Calculated properties

compound & symmetry & case & functional & theoretical minimum direct band gap [eV] \\
\hline
YLaO4 & P1 & +4.5% biaxial strain in the (010) plane, other dimensions held & r²SCAN+rVV10 & 3.128 \\